DFT results

ZrNbPd2Ga2 (Pm) was studied in rev-vdW-DF2, where its density of states within about 0.4 eV of the Fermi level equals 0.574 states/eV per atom. Pd3Pt5In4 (P-1) was studied in vdW-DF-cx (remark: doubtful: it includes the strain energy of another functional's geometry), where its formation energy equals -0.45 eV per atom. Within DFT-PBEsol, Mg2Hg3S5 (R-3m) is found to have a volume of 19.3 Å³ per atom. SnMoS2Se2 (P3m1) was studied in optB88-vdW, where its density of states within about 0.4 eV of the Fermi level equals 0.413 states/eV per atom. Within GW (G0W0 from r2SCAN), CdHgZn2Se4 (I-4) is found to have a calculated band gap of 1.39 eV. CaPd2As3P (Imm2) was studied in revTPSS (remark: doubtful: it includes the strain energy of another functional's geometry), where its formation energy equals -0.35 eV per atom. Y3Tl3S3TeSe2 (Cm) was studied in DFT-r2SCAN, where its density equals 6.092 g/cm³, its mean distance to the nearest neighbour equals 2.920 Å, its lattice constant a equals 7.165 Å, its lattice constant b equals 12.41 Å, its lattice constant c equals 8.098 Å and its β of the conventional cell equals 107.3 °. Within DD-RSH-CAM, B3P2Sb (Imm2) (+3.6% uniaxial strain along [100]) is found to have a calculated smallest direct gap of 1.403 eV. Within DFT-PBEsol, TaGeP (P4/nmm) is found to have a bulk modulus of 175 GPa. CdScSe2 (R-3m) was studied in SCAN, where its volume equals 23.0 Å³ per atom. Within DFT-r2SCAN, AgCuHgPbSe4 (I-4) is found to have a calculated band gap of 0.00 eV. TiZr3SSe7 (P3m1) was studied in HSE06+D3, where its volume equals 24.7 Å³ per atom.